Calculated properties

We ran r2SCAN on the neutral Mn_{Zr} defect in scandium zirconium manganese antimonide (Sc3Zr3MnSb2) in No. 189 (27-atom cell) and found that its average outward displacement of the defect's nearest neighbors is -0.017 Å and its largest host-atom relaxation distance is 0.108 Å.